Calculated properties

When Ga_Hf defect near the interface between amorphous HfO₂ and the amorphous In₃GaZn₂O₈ beneath it (at a depth of 1.9 Å in amorphous HfO₂ from interface 1, 8-fold coordinated by O) is calculated with HSE06 (remark: one site in one model; a metastable level; this method missed its lab check), the (0/-1) charge transition level above the VBM of amorphous In₃GaZn₂O₈ is 0.85 eV, the depth of the (0/-1) defect level below the conduction band edge of amorphous In₃GaZn₂O₈ is 1.41 eV, the (0/-1) charge transition level above the VBM of amorphous HfO₂ is 1.29 eV and the depth of the (0/-1) defect level below the conduction band edge of amorphous HfO₂ is 4.27 eV.
We ran HISS on Zn on Al's site near the interface of amorphous Al2O3 on amorphous In3GaZn2O8 (1.2 Å into the amorphous Al2O3 from interface 2, at a site bonded to 4 O) (remark: one site in one model; a metastable level in HSE06; the same calculation in HSE06 missed its lab check) and found that its (0/-1) charge transition level above the VBM of amorphous In₃GaZn₂O₈ is 1.11 eV.